Q: What does r2SCAN+rVV10 give for a T-phase (P42/nmc) ZrO2 (101) film with 5 layers of metal ions and vacuum on both sides (indexed with a = 3.6 Å, b = 3.6 Å, c = 5.2 Å, clean slab biaxially strained by +1.5%) (remark: not checked against measurements; it may have no barrier to the lower form; only metastable)?
A: The tensile surface stress along the 7.30 Å in-plane lattice vector (compression negative) is 3.30 N/m, the transverse surface stress (90° to the 7.30 Å cell axis, tensile > 0) is 2.84 N/m and the magnitude of the shear component of the surface stress along the 7.30 Å axis is 1.75 N/m.